Simulation summary

A Zn atom (bonded to 4 O; 3.88 Å from the defect) at an O vacancy with one H 2.2 Å away (charge -1; as H on metal; the missing O was bonded to 3 In and 1 Ga; the metals nearest to the vacant site are Ga at 1.6 Å, In at 2.2 Å, In at 2.5 Å, In at 2.5 Å and Ga at 3.4 Å) in amorphous InGaZnO_x (In/Ga/Zn molar ratio 2/1/2) was studied in HSE06 on r2SCAN geometries (remark: such values missed their lab check; a learned potential made the glass; it may ionize in a larger cell; metals trap two of the electrons, and in HSE06 such forms are almost never as stable as charge +1), where its C_Q(⁶⁷Zn) equals 18.0 MHz.

Within RPBE on r2SCAN geometries, dissolved Ga in MoSi2 (I4/mmm) (rich limits set by the pure elements or spontaneous vacancies, ignoring other compounds) (remark: the same calculation in r2SCAN missed its lab check; may not be converged with the cell's size; this route is in doubt) is found to have a Q (V_Si mechanism, equilibrium, Mo-rich, from the most stable site) of 2.14 eV and an equilibrium activation energy Q for diffusion via Si vacancies in the Si-rich limit, measured from its lowest-energy site of 2.83 eV.

Randomly distributed substitutional Si on Al sites in NiAl (Pm$\bar{3}$m) (6.1 per 100 lattice sites, or 12% of the Al sites, atoms at rest, averaged over directions) was studied in r2SCAN + Kubo-Greenwood on PBEsol geometries, where its residual electrical resistivity equals 3.7 μΩ·cm and its concentration-normalised residual resistivity of the defects equals 0.60 μΩ cm per % of sites.

Within r2SCAN, the non-polar Pbcn phase of HfO$_2$ with 6.25% of the cations replaced by Pr and 1.56% of the O sites vacant for charge compensation (stress-free, one quasi-random Hf30Pr2O63 cell) (remark: not checked against measurements) is found to have a pseudocubic lattice parameter, shortest axis of 4.960 Å, a length of the middle pseudocubic axis of 5.239 Å and a max(a$_{pc}$, b$_{pc}$, c$_{pc}$) of 5.713 Å.

An In atom (bonded to 6 O; 2.75 Å from the defect) at interstitial H (charge -1; as a hydroxyl; nearest metals In at 2.5 Å, In at 2.7 Å, In at 2.8 Å, In at 3.2 Å and In at 3.3 Å) in amorphous InGaZnO_x (In/Ga/Zn molar ratio 4/1/1) was studied in HSE06 on r2SCAN geometries (remark: such values missed their lab check, which had only other elements; a learned potential made the glass; metals trap two of the electrons, and in HSE06 such forms are almost never as stable as charge +1; includes a lasting rearrangement of the glass), where its QCC C_Q for In-115 equals 224 MHz.

An O atom (bonded to 2 In and 1 Ga; 2.14 Å from the defect) at interstitial H (charge -1; as a hydroxyl; nearest metals In at 2.4 Å, Ga at 2.6 Å, In at 2.8 Å, Ga at 3.1 Å and Ga at 3.3 Å) in amorphous indium-gallium oxide (1:1 In:Ga) was studied in HSE06 on r2SCAN geometries (remark: such values missed their lab check; a learned potential made the glass; metals trap two of the electrons, and in HSE06 such forms are almost never as stable as charge +1), where its ¹⁷O NMR quadrupolar coupling parameter C_Q equals 5.08 MHz.

Within r2SCAN, an additional F atom in a-Ru$_{50}$Ta$_{50}$ (in one cell, at the most stable site, with nearby atoms Ta 2.09, Ta 2.14, Ta 2.19 Å away) (remark: a learned potential made the glass) is found to have a Bader charge on F of -0.84 e, a rough estimate of the partial volume of fluorine of 11.0 Å3 and a largest displacement of any host atom (here Ta) of 0.73 Å.

Within r2SCAN, Al at the Mo(001)/TiN(001) coincidence interface (substituting for Mo 1.6 Å from the interface plane, one solute atom per 0.79 nm², matched at 8:9 surface cells, rotated by 45°, TiN strained by -0.7% and -0.7%) (remark: not checked against measurements; an idealized interface, with no sites tried inside the TiN) is found to have an impurity segregation energy with respect to the substitutional position in bulk Mo (negative = attractive) of -0.28 eV.

Within PBEsol ΔSCF on r2SCAN+rVV10 geometries, a C atom (bonded to O and 2 C, and to As of the surface) of intact adsorbed hexafluoroacetylacetone (enol) on pristine In$_{0.5}$Ga$_{0.5}$As (110) facet (coverage 0.69 per nm²) (remark: its lab check passed, but had no case like this; the alloy is an ordered stand-in) is found to have a C 1s core-level binding energy (CLBE, from the surface's pre-adsorption vacuum level, aligned to one measured peak) of 291.50 eV.

The reaction Si-C + CH3OH → Si-OCH3 + H-C of one molecule with one Si-C bond in Si$_{40}$C$_{44}$H$_{60}$ model of a-SiC:H at 42 at% H (at one 1.86 Å bond picked as typical, with the attacked Si bonded to 1 H and 3 C, and the leaving C to 4 Si at angles of 95°, 104° and 109° to the bond, at the transition state) was studied in r2SCAN+rVV10 (remark: the glass is a bond-switching model), where its QTAIM charge of the attacked Si center equals 2.79 e, its Bader charge on the leaving C atom equals -2.48 e, its AIM charge on the oxygen atom from the reactant molecule equals -1.35 e and its net Bader charge on the transferring H equals 0.54 e.

An O atom (bonded to 2 Ga and 1 Zn at 1.85 to 1.98 Å) (the lower in coupling of 2 such) in amorphous gallium-zinc oxide (2:1 Ga:Zn) (defect-free, quenched sample 3) was studied in LAK on r2SCAN geometries (remark: such values missed their lab check; a learned potential made the glass), where its ¹⁷O NMR quadrupolar coupling parameter C_Q equals 3.51 MHz.

Pd on Ti's site in rutile TiO2 (P42/mnm) (charge -2, spin 1, about D2h symmetry, nucleus: O with 2 Ti at 1.86 Å and 1 Pd at 2.16 Å, 2.16 Å from the atom with the most spin, mean of 4 alike) was studied in r2SCAN on HSE06 geometries, where its ¹⁷O quadrupole coupling constant equals -2.64 MHz and its net spin within the atom's Voronoi cell equals 0.086 electrons.

An O atom (bonded to 3 In; 2.57 Å from the defect) at an O vacancy holding one H (charge +1; as H on metal; the missing O was bonded to 3 In and 1 Zn; nearest metals In at 2.2 Å, In at 2.3 Å, Zn at 2.7 Å, In at 2.7 Å and Zn at 3.6 Å) in amorphous InGaZnO_x (In/Ga/Zn molar ratio 10/1/1) was studied in r2SCAN (remark: such values missed their lab check; a learned potential made the glass), where its ¹⁷O NMR quadrupolar coupling parameter C_Q equals 4.14 MHz and its EFG asymmetry parameter η equals 0.27.

Within r2SCAN on r2SCAN+rVV10 geometries, one N2 molecule in a-Nb$_2$O$_5$ (at one cell's bottleneck, in a ring of 5 Nb and 5 O atoms, centred 1.98 Å from the nearest atom of the undisturbed glass, closest contact N to O 2.29 Å) (remark: not checked against measurements; a learned potential made the glass; bonds of the glass change) is found to have a permeation energy barrier ΔE$_{perm}$ (top of the easiest pathway through the glass, with the free gas as zero) of 2.98 eV and a diffusion barrier (highest point on the lowest-barrier path through the glass, relative to the lowest-energy site) of 2.58 eV.

a regular Si–Si bond with a single additional F atom, near the SiO$_2$/Si-strained Si$_{0.75}$Ge$_{0.25}$(001) interface (1.5 Å into the Si0.75Ge0.25 from interface 1) was studied in HSE06 (remark: one site in one model; shallow levels aren't counted; the passivant doesn't stay bonded at the defect; the defect moves or rebonds away from this site; its depth differs with its charge), where its stable charge state at the VBM of Si$_{0.75}$Ge$_{0.25}$ equals 1 e and its lowest-energy charge state with the Fermi level at the Si$_{0.75}$Ge$_{0.25}$ CBM equals -1 e.

Within ωB97M-V//ωB97X-D3(BJ), gas-phase Ni(dmap)2 + CH$_3$ ⟶ Ni(CH$_3$N(CH$_3$)CH$_2$C(CH$_3$)O)(dmap) + CH$_4$ (dmap: 1-dimethylamino-2-propoxide) (remark: this method missed its lab check on activation energies) is found to have a ΔH‡ (298 K, doublet path, vs. separated reactants) of 20.2 kJ mol⁻¹.

Within HSE06 ΔSCF on r2SCAN geometries, the $\mathrm{H_{i}}$-$\mathrm{Se_{S}}$ associate in molybdenite (MoS$_2$) (P6$_3$/mmc) (2H polytype, at the measured lattice, charge -1, atom: Se with 3 Mo at 2.52 to 2.53 Å and 7 S at 3.18 to 3.24 Å, part of the defect) (remark: such values missed their lab check, which had only other elements) is found to have a ΔE$_B$(Se 3d) relative to Se_S (q = 0) of -0.12 eV.

The band of the antisymmetric Ru-C stretch of CH bonded to two C and Ru (mixed with the skeletal bend at C bonded to three C and Ru; skeletal bend at CH bonded to two C and Ru; the lower in wavenumber of 2 such; one mode per cell) at the reacting site after the step Ru(EtCp)2 → C14H17Ru* + H* (Ru(EtCp)2 dissociates at a C-H bond of an ethyl's CH3) on Ir(111), with a quarter layer of O in fcc hollows (2×2) (1.0 nm² cell) was studied in PBEsol (remark: not checked against measurements; the product may have lower forms), where its integrated IR absorption intensity per cell, polarised along the surface normal equals 0.0 km/mol.

Within r2SCAN on HSE06 geometries, the $\mathrm{Si_{Ge}}$-$\mathrm{Ga_{Ge}}$ associate in rutile GeO$_2$ (P4$_2$/mnm) (charge +1, spin 1, about Cs symmetry, nucleus: Si with 6 O at 1.73 to 1.85 Å, part of the defect, 4.62 Å from the atom with the most spin) is found to have a net spin within the atom's Voronoi cell of -0.011 electrons.

Within DD-PBE0 on HSE06 geometries, the $\mathrm{O_{i}}$-$\mathrm{Ta_{Zr}}$ associate in monoclinic ZrO$_2$ (charge 0, spin 1/2, about C1 symmetry, nucleus: O with 3 Zr at 2.04 to 2.18 Å, 2.56 Å from the atom with the most spin) (remark: this charge is never the stable one) is found to have a ¹⁷O isotropic hyperfine coupling constant of -6.96 MHz, an anisotropic part b of the ¹⁷O hyperfine interaction (A∥ = a$_{iso}$ + 2b) of -5.21 MHz, a ¹⁷O quadrupole coupling constant of -0.84 MHz and a net spin within the atom's Voronoi cell of 0.029 electrons.

Within r2SCAN, the $\mathrm{W_{i}}$ defect in baddeleyite-type HfO$_2$ (net spin 0 μB at charge 0 and 1 μB at charge -1) (remark: the spin is unsure; a lower electronic state was found; such values missed their lab check) is found to have a Franck–Condon relaxation energy in charge state 0 after a vertical transition from charge state -1 of 0.95 eV, a S$_{HR}$ in charge state 0, from the geometry of charge state -1 of 34, an effective phonon frequency ħΩ for charge state 0 in the 0/-1 configuration coordinate diagram of 22 meV and an effective phonon frequency ħΩ for charge state -1 in the 0/-1 configuration coordinate diagram of 20 meV.

Within RPBE//rev-vdW-DF2, adsorbed Mo(CH$_2$CHCHCH$_2$)(CH$_2$CHCCH$_2$) on Mo(110) with preadsorbed O at 8.0 atoms/nm² (1.12 nm² cell) (remark: the same calculation in rev-vdW-DF2 missed its lab check on clean surfaces; the layer rearranges into a higher form than its reference, and a lower one may exist) is found to have a formation energy referenced to solid Mo and gas-phase CH$_4$ and H$_2$ of 10.83 eV.

a single Bi atom adsorbed at an A-type, square-microfaceted step of Ru(0001) was studied in r2SCAN+rVV10 (remark: this method missed its lab check on barriers; the slab's magnetism may be an artefact), where its hop barrier on the terrace at the top of the step equals 0.147 eV, its hop barrier for an adatom attached at the step's foot, moving along the step equals 0.486 eV, its barrier for adatom descent by rolling over the step edge, from the upper-edge site equals 0.444 eV and its step-edge (Ehrlich–Schwoebel) barrier for interlayer hopping, descent saddle minus terrace saddle equals 0.404 eV.

Within r2SCAN on HSE06 geometries, the $\mathrm{Mg_{Si}}$-$\mathrm{Al_{Si}}$ associate in 4H-SiC (P6$_3$mc) (4H polytype, charge -1, spin 1, on the hexagonal site of Si and the quasi-cubic site of Si, about Cs symmetry, nucleus: Si with 4 C at 1.85 to 1.89 Å, 3.84 Å from the atom with the most spin, mean of 2 alike) (remark: the isotropic part lacks core polarization) is found to have a ²⁹Si isotropic hyperfine coupling constant of 12.8 MHz and a ²⁹Si anisotropic HFCC A$_{aniso}$ (A∥ = A$_{iso}$ + 2A_aniso) of -0.54 MHz.

Within r2SCAN, an O atom (bonded to 2 Ga and 1 Zn; 3.99 Å from the defect) at interstitial H (charge -1; as H on metal; nearest metals Ga at 1.5 Å, Zn at 2.1 Å, Ga at 2.7 Å, Zn at 2.9 Å and Ga at 3.1 Å) in amorphous gallium-zinc oxide (1:1 Ga:Zn) (remark: such values missed their lab check; a learned potential made the glass; usually not the lowest form at this charge) is found to have a ¹⁷O NMR quadrupolar coupling parameter C_Q of 5.66 MHz and an EFG asymmetry parameter η of 0.35.

the conversion of aqueous [Pt(C$_2$H$_3$O$_2$)(H$_2$O)$_3$]⁺ and C$_2$H$_3$O$_2$⁻ into dissolved [Pt(C$_2$H$_3$O$_2$)$_2$(H$_2$O)$_2$] plus H$_2$O (ligand, in any protonation state: acetate) was studied in ωB97M-V/C-PCM//B3LYP-D4 with no outer waters (remark: the same calculation in ωB97M-V/SMD missed its lab check), where its log10 K$_{assoc}$ at T = 25 °C equals 17.7.

the splitting of adsorbed SiHI$_3$ into adsorbed SiHI$_2$ and one iodine adatom on the silicon-terminated (210) face of HfSi (axis lengths b < c < a) was studied in r2SCAN+rVV10//rev-vdW-DF2 (remark: the same calculation in rev-vdW-DF2 missed its lab check; an adsorbate has partly split; it probably has a faster way to split; further bonds break past the saddle), where its activation energy (E$_a$) relative to the adsorbed reactant state equals 0.07 eV.

A Ga atom (bonded to 4 O at 1.81 to 1.88 Å) in amorphous InGaZnO_x (In/Ga/Zn molar ratio 5/1/6) (defect-free, quenched sample 6) was studied in r2SCAN with semicore states (remark: such values missed their lab check; a learned potential made the glass), where its C_Q(⁷¹Ga) equals 11.3 MHz.

The $\mathrm{Pt_{Ru}}$ defect in RuSi (Pm$\bar{3}$m) (rich limits set by the pure elements or spontaneous vacancies, ignoring other compounds) was studied in RPBE on r2SCAN geometries (remark: not checked against measurements; may not be converged with the cell's size), where its heat of solution of bulk platinum at the Ru-rich limit equals 0.50 eV and its heat of solution of bulk platinum at the Si-rich limit equals 0.03 eV.

RhCp adsorbed on Si-terminated MnP-type RhSi(011) (axes b < a < c) precovered with 15.2 Si per nm² (1.58 nm² cell) was studied in rev-vdW-DF2, where its q$_{Bader}$(ads) equals -0.64 e, its work function shift upon adsorption equals -0.30 eV and its largest harmonic frequency of the adsorbed species equals 3159 cm^-1.

Within LC-ωPBE-D3(BJ)/SMD//B3LYP-D4, water attack on the SiN_x model cluster SiF$_3$-NHSiH$_3$ in the aqueous phase with rupture of the Si–N bond (1 further explicit water, in pure water, associative path) (remark: this method missed its lab check; no saddle was found, so a constrained structure stands in for it) is found to have a free energy of the third transition state (Si-N bond breaking) with respect to the isolated reactants at 25 °C of -2.6 kJ mol⁻¹.

Within ωB97M-V//r2SCAN+rVV10, the reaction Li* + F* + CH3COOH(g) → Li(CH3COO)* + HF(g) at a top Li atom (originally bonded to 5 F) on (100) LiF (1.18 nm² cell) (remark: not checked against measurements) is found to have a reaction energy ΔE for taking up the ligand of 0.55 eV.